We ran PBEsol + transition-state theory with r2SCAN vibrations on dihafnium silicide (I4/mcm) (0.2 at.% excess Si) (remark: the same calculation in r2SCAN missed its lab check on diffusion in compounds; a lower path may exist) and found that its activation energy for net-transport (non-tracer) diffusion of Hf along the c axis at 300 °C is 4.29 eV, its log10 of the mass-transport (non-tracer) diffusion coefficient of Hf along the c axis in cm²/s at 100 °C is -62.1, its log10 of the mass-transport (non-tracer) diffusion coefficient of Hf along the c axis in cm²/s at 300 °C is -41.9 and its log10 of the mass-transport (non-tracer) diffusion coefficient of Hf along the c axis in cm²/s at 400 °C is -36.3.
When hafnium disilicide (Cmcm) (0.2 at.% excess Hf) is calculated with r2SCAN + transition-state theory with r2SCAN vibrations (remark: this method missed its lab check on diffusion in compounds; a lower path may exist), the diffusion activation energy Q of Hf along [100] for net transport, not tracer diffusion, at 300 °C is 2.88 eV, the log10 of the mass-transport (non-tracer) diffusion coefficient of Hf along the a axis in cm²/s at 100 °C is -45.6, the log10 of the mass-transport (non-tracer) diffusion coefficient of Hf along the a axis in cm²/s at 300 °C is -32.0, the log10 of the mass-transport (non-tracer) diffusion coefficient of Hf along the a axis in cm²/s at 400 °C is -28.3, the D$_{0}$ of Hf along the a axis for net transport (not tracer diffusion) is 2e-07 cm²/s and the a-axis diffusion activation volume of Hf for net transport, not tracer diffusion is -1.25 atomic volumes.
We ran r2SCAN + transition-state theory with r2SCAN vibrations on HfAl (Cmcm) (0.2 at.% excess Hf) (remark: this method missed its lab check on diffusion in compounds; a lower path may exist) and found that its activation energy for net-transport (non-tracer) diffusion of Hf along the c axis at 300 °C is 2.31 eV, its log10 of the mass-transport (non-tracer) diffusion coefficient of Hf along the c axis in cm²/s at 100 °C is -37.0, its log10 of the mass-transport (non-tracer) diffusion coefficient of Hf along the c axis in cm²/s at 300 °C is -26.1, its log10 of the mass-transport (non-tracer) diffusion coefficient of Hf along the c axis in cm²/s at 400 °C is -23.1, its frequency factor D$_{0}$ for net transport of hafnium along c, as distinct from tracer diffusion is 1e-06 cm²/s and its activation volume of the non-tracer, net-transport diffusivity of Hf in the [001] direction is 0.54 atomic volumes.